Simulation summary

We ran rev-vdW-DF2//r2SCAN+rVV10 on the etch step (*O)3Si(OH) + H2O(g) + H2O(g) → (*O)2Si(OH)2 + *OH + H2O(g) (H2O breaking the Si-O back bond, with a second H2O as the proton's relay) on amorphous SiO2 terminated with free OH groups at 1.4 per nm² (at the Si that starts bonded to O at 1.62, O at 1.64, O at 1.64 and O at 1.66 Å, whose 1.66 Å bond breaks, 1.45 nm² cell) (remark: not checked against measurements; one patch of a glass that a learned potential made; one site of one small amorphous model; the surface is metastable, as it has a lower form) and found that its co-adsorption energy of both molecules before reaction (negative if bound) is -1.80 eV, its reaction energy (from the separated reactants to the separated products) is -1.70 eV, its reaction energy (from the separated reactants to the adsorbed products, before desorption) is -2.12 eV and its desorption energy of the gaseous product is 0.42 eV.
When the etch step (*N)2(*NH)Si(OH) + H2O(g) + H2O(g) → (*N)(*NH)Si(OH)2 + *NH + H2O(g) (H2O breaking the Si-N back bond (to *N), with a second H2O as the proton's relay) on β-Si3N4(0001) with 6.0 × 10¹⁴ NH2/cm² and 6.0 × 10¹⁴ NH/cm² (1.50 nm² cell) is calculated with r2SCAN+rVV10 (remark: not checked against measurements), the co-adsorption energy of both molecules before reaction (negative if bound) is -1.11 eV, the reaction energy (from the separated reactants to the separated products) is 0.88 eV, the reaction energy (from the separated reactants to the separated products, at the best site found) is 0.03 eV and the reaction energy (from the separated reactants to the adsorbed products, before desorption) is 0.53 eV.